First-principles data

compound & system & method & remark & Zr 3d5/2 binding energy shift relative to the substrate peak [eV] \\
\hline
hydroxylated m-ZrO₂(-111) slab with 4.5 bridge-bonded OH per nm² of surface & surface Zr atom (bonded to 7 O; 2.0 Å below the surface's top heavy atom; one of 6 alike) & HSE06 ΔSCF on r2SCAN+rVV10 geometries & its lab check passed, but had no case like this; less sure for a transition metal in a compound & 0.14 \\